formula; symmetry; case; theory; remark; result
NbN; P-6m2; Fe migration by the interstitial mechanism; RPBE on r2SCAN geometries; not checked against measurements; "migration energy for three-dimensional diffusion 2.86 eV; transition-state solution energy of Fe, highest saddle, vs. elemental bulk Fe 9.09 eV"
zinc-blende InP; F-43m; Sb migration by the interstitial mechanism, path: the lowest for long-range travel, charge +3; hybrid DFT (HSE06); -; migration energy 0.91 eV
CoSi2; Fm-3m, No. 225; interstitial Pd diffusion; PBEsol on r2SCAN geometries; "not checked against measurements; a structure wasn't relaxed in its final electronic state"; "migration energy for three-dimensional diffusion 2.86 eV; transition-state solution energy of Pd, highest saddle, vs. elemental bulk Pd 2.63 eV; E_int − E_min, with E_int for the true interstitial and E_min for the lowest-energy form, on a host site 0.47 eV; diffusion barrier between interstitial sites, excluding paths that rest on a host atom's site 3.99 eV"
CdTe; -; interstitial F diffusion, path: the lowest for long-range travel, charge -1; DFT-PBEsol; not checked against measurements; "migration energy 0.80 eV; migration volume (positive if pressure raises the barrier) -2.3 Å^3; rate of change of the diffusion barrier with equibiaxial tensile strain in the (001) plane, lowest value over orientations -26 meV/%; rate of change of the diffusion barrier with equibiaxial tensile strain in the (001) plane, highest value over orientations 19 meV/%; lowest (signed) strain coefficient of the migration energy among orientations, under uniaxial tension along [110] -39 meV/%; max. dE_m/dε over orientations (uniaxial stress ∥ [110], tensile ε > 0) 13 meV/%"
Ta2AlC; P63/mmc; Ge migration by the interstitial mechanism; PBEsol on r2SCAN geometries; not checked against measurements; "barrier to migration parallel to the (001) plane 0.21 eV; upper bound on the migration barrier for three-dimensional diffusion 7.67 eV; transition-state solution energy of Ge, highest saddle, vs. elemental bulk Ge 2.38 eV"
cuprite Cu2O; -; interstitial N diffusion, path: the lowest for long-range travel, charge +1; hybrid DFT (HSE06); not checked against measurements; migration energy 1.15 eV
Au; Fm-3m; Cr migration by the vacancy mechanism, on Au's site, paired with a vacancy of Au; RPBE on r2SCAN geometries; not checked against measurements; "migration energy for three-dimensional diffusion 0.81 eV; E_saddle,max (solute hops) − E_min (solute–vacancy pair) 0.81 eV; solute–vacancy binding energy (positive = attractive) 0.01 eV"
substitutional Ti–V_Al pair diffusion along the Σ3 (111)[1-10] symmetric tilt grain boundary in CsCl-type IrAl; -; -; RPBE; not checked against measurements; "activation energy for migration along [1-10] 1.61 eV; activation energy for migration along [11-2] 1.61 eV; lowest-direction migration energy relative to bulk -1.67 eV; migration barrier in the easiest direction minus the bulk's, plus the segregation energy -0.91 eV"
RuAl; Pm-3m, No. 221; Ta diffusion by exchange with a vacancy, starting from Ta on Ru's site and a vacancy of Ru, whose lowest pair has Ta moved to Al's site; PBEsol on r2SCAN geometries; "not checked against measurements; an upper bound; activation energies built on it missed their lab check"; "migration energy for three-dimensional diffusion 2.86 eV; E_saddle,max (solute hops) − E_min (solute–vacancy pair) 2.15 eV"
Nb4N3; I4/mmm, No. 139; Hf diffusion by exchange with a vacancy, on Nb's site, paired with a vacancy of Nb; optB86b-vdW on r2SCAN geometries; "not checked against measurements; activation energies built on it missed their lab check"; "barrier to migration parallel to the (001) plane 3.84 eV; upper bound on the migration barrier for three-dimensional diffusion 4.47 eV; E_saddle,max (solute hops) − E_min (solute–vacancy pair) 3.08 eV"
cubic BAs; F-43m, No. 216; interstitial Au diffusion, path: the lowest for long-range travel, charge +1; DFT (r2SCAN); not checked against measurements; "migration energy 0.67 eV; migration volume (positive if pressure raises the barrier) 5.0 Å^3; rate of change of the diffusion barrier with equibiaxial tensile strain in the (001) plane, lowest value over orientations -102 meV/%; rate of change of the diffusion barrier with equibiaxial tensile strain in the (001) plane, highest value over orientations 2 meV/%; lowest (signed) strain coefficient of the migration energy among orientations, under uniaxial tension along [110] -113 meV/%; max. dE_m/dε over orientations (uniaxial stress ∥ [110], tensile ε > 0) 115 meV/%"
TiAlN2; I41/amd; Rh migration by the interstitial mechanism, an ordered alloy; DFT (r2SCAN); not checked against measurements; "Em along [100] 1.82 eV; migration energy for three-dimensional diffusion 2.07 eV; transition-state solution energy of Rh, highest saddle, vs. elemental bulk Rh 10.16 eV"
the Si vacancy on Ca/Si-terminated R-3m CaSi2(10-11); -; ideal cut, lowest-energy termination; DFT-PBEsol; "the same calculation in r2SCAN missed its lab check on pure metals' adatoms; a lower path may exist; may depend on the cell's size; may not be converged with the cell's size; this ideal face wouldn't be stable in equilibrium"; "activation energy for migration across [010] 2.87 eV; total activation energy of diffusion (E_form + E_mig), direction perpendicular to [010], stoichiometric crystal at 300 °C 3.26 eV"
TaN; P-62m, No. 189; Fe diffusion by exchange with a vacancy, on Ta's site, paired with a vacancy of Ta; PBEsol on r2SCAN geometries; "not checked against measurements; activation energies built on it missed their lab check"; "Em along [001] 3.64 eV; upper limit of the migration energy within the (001) plane 4.50 eV; upper bound on the migration barrier for three-dimensional diffusion 4.50 eV; E_saddle,max (solute hops) − E_min (solute–vacancy pair) 2.63 eV"
RuSi; Pm-3m; Be migration by the vacancy mechanism, on Ru's site, paired with a vacancy of Ru; RPBE on r2SCAN geometries; "not checked against measurements; an upper bound; activation energies built on it missed their lab check"; "migration energy for three-dimensional diffusion 2.96 eV; E_saddle,max (solute hops) − E_min (solute–vacancy pair) 1.00 eV"
Ti3SiC2; P63/mmc; Fe migration by the vacancy mechanism, on Si's site, paired with a vacancy of Si; PBEsol on r2SCAN geometries; "not checked against measurements; a lower path may be missing; activation energies built on it missed their lab check"; "barrier to migration parallel to the (001) plane 0.93 eV; E_saddle,max (solute hops) − E_min (solute–vacancy pair) 0.56 eV"
TaSi2; P6222; Sb migration by the vacancy mechanism, on Si's site, paired with a vacancy of Si; PBEsol on r2SCAN geometries; "not checked against measurements; activation energies built on it missed their lab check"; "Em along [1-10] 1.26 eV; upper bound on the migration barrier for three-dimensional diffusion 1.32 eV; E_saddle,max (solute hops) − E_min (solute–vacancy pair) 0.89 eV"
hcp Co; P63/mmc; Au migration by the vacancy mechanism, path: the lowest for long-range travel, on Co's site, paired with a vacancy of Co; RPBE; -; migration energy 0.97 eV
HfC; Fm-3m; Ag migration by the vacancy mechanism, on Hf's site, paired with a vacancy of Hf; DFT (r2SCAN); "not checked against measurements; an upper bound; a lower path may be missing; activation energies built on it missed their lab check"; "migration energy for three-dimensional diffusion 6.21 eV; E_saddle,max (solute hops) − E_min (solute–vacancy pair) 2.97 eV"
Ti; P6_3/mmc, No. 194; Na diffusion by exchange with a vacancy, on Ti's site, paired with a vacancy of Ti; optB86b-vdW on r2SCAN geometries; "not checked against measurements; a structure wasn't relaxed in its final electronic state"; "migration energy for three-dimensional diffusion 0.68 eV; E_saddle,max (solute hops) − E_min (solute–vacancy pair) 0.14 eV; solute–vacancy binding energy (positive = attractive) 0.36 eV"
Mo3Si; Pm-3n, No. 223; interstitial Nb diffusion; optB86b-vdW on r2SCAN geometries; not checked against measurements; "migration energy for three-dimensional diffusion 1.55 eV; transition-state solution energy of Nb, highest saddle, vs. elemental bulk Nb 8.54 eV; E_int − E_min, with E_int for the true interstitial and E_min for the lowest-energy form, on a host site 1.03 eV; diffusion barrier between interstitial sites, excluding paths that rest on a host atom's site 0.98 eV"
HfB2; P6/mmm; Nb migration by the interstitial mechanism; optB86b-vdW on r2SCAN geometries; not checked against measurements; "barrier to migration parallel to the (001) plane 1.65 eV; migration energy for three-dimensional diffusion 1.81 eV; E_int − E_min, with E_int for the true interstitial and E_min for the lowest-energy form, on a host site 0.46 eV; diffusion barrier between interstitial sites, excluding paths that rest on a host atom's site 1.20 eV"
MoP; P-6m2, No. 187; interstitial Na diffusion; DFT (r2SCAN); not checked against measurements; "migration energy for three-dimensional diffusion 0.87 eV; transition-state solution energy of Na, highest saddle, vs. elemental bulk Na 8.38 eV"
Rh; Fm-3m, No. 225; Os diffusion by exchange with a vacancy, on Rh's site, paired with a vacancy of Rh; RPBE on r2SCAN geometries; not checked against measurements; "migration energy for three-dimensional diffusion 2.42 eV; E_saddle,max (solute hops) − E_min (solute–vacancy pair) 2.42 eV; solute–vacancy binding energy (positive = attractive) 0.03 eV"